First-principles data

RuIn3 [P42/mnm] (biaxially strained by -1% in the (110) plane) was studied in optPBE-vdW, where its energy relative to the unstrained cell equals 2.364 meV/atom and its mean in-plane stress, positive in tension equals -1.564 GPa.

Within HSE, MgHgSe2 [C2/m] is found to have a computed band gap of 1.76 eV.

MgBeGe2As4 [I-4] (in the MgBeGe2P4 lattice) was studied in SCAN0, where its computed smallest direct gap equals 2.316 eV.

Within HSE, NbRuSi [P4/nmm] is found to have an elastic constant C33 of 400.7 GPa, an elastic constant C44 of 85.36 GPa, a Poisson's ratio (Hill average) of 0.315, a longitudinal speed of sound in a polycrystal of 6.283 km/s, a transverse speed of sound in a polycrystal of 3.262 km/s and an elastic Debye temperature of 439.8 K.